Calculated properties

r2SCAN+rVV10 run on H monomer on Au(111) (remark: this method missed its lab check on barriers) finished: activation energy for adatom hopping along the easiest direction = 0.041 eV
RPBE run on isolated silver adatom on the (111) surface of platinum subjected to 1.5% tensile biaxial strain (remark: not checked against measurements) finished: activation energy for adatom hopping along the easiest direction = 0.108 eV
r2SCAN+rVV10 run on single Co adatom on Cu(100) with 0.25 ML Bi substituted into the top layer (remark: not checked against measurements; the adatom is metastable, as it's lower once it enters or rearranges the surface; the added element's arrangement is assumed) finished: activation energy for adatom hopping along the easiest direction = 0.446 eV, adatom–surface atom exchange barrier, Eex = 0.099 eV
PBEsol run on a single W adatom on two layers of pseudomorphic Pt on Ru(0001) (remark: not checked against measurements; the adatom is metastable, as it's lower once it enters or rearranges the surface; the added element's arrangement is assumed) finished: activation energy for adatom hopping along the easiest direction = 0.156 eV